Calculated properties

| Formula | Symmetry | Method | Result |
|---|---|---|---|
| Ti6AuGa | Pm-3 | r²SCAN, with faces that a learned potential relaxed and DFT didn't | formation energy of a 5 nm particle, from slabs that a learned potential relaxed and DFT didn't -0.078 eV per atom |
| La17Sn6MoO36(001) | P1 | r2SCAN meta-GGA | surface energy 0.5 J/m² |